Simulation summary

r2SCAN gives an O atom (bonded to 2 In and 1 Ga; 3.50 Å from the defect) at an O vacancy holding two H (charge 0; as two H on metals; the missing O was bonded to 3 Ga; nearest metals Ga at 1.9 Å, Ga at 2.3 Å, Ga at 2.4 Å, Ga at 2.9 Å and Ga at 3.0 Å) in amorphous In-Ga oxide (In:Ga = 1:2) (remark: such values missed their lab check; a learned potential made the glass) an oxygen-17 quadrupolar coupling C_Q of 3.67 MHz and an electric-field-gradient (EFG) asymmetry η of 0.45.

PBE0-D3(BJ)//ωB97X-D3(BJ) predicts that gaseous TiCl4(AsH3) (name: (arsine)tetrachlorotitanium) (remark: not checked against measurements) has an electron affinity (adiabatic, anion in loosely held pieces) of 2.88 eV and a vertical electron detachment energy of the weakly bound anionic fragment complex of 3.36 eV.